DFT results

- Sn₃Si₃C₈ [R3m], under 4.5 GPa pressure: GAM near-Fermi-level density of states (DOS, window half-width ≈ 0.4 eV) 0.035 states/eV per atom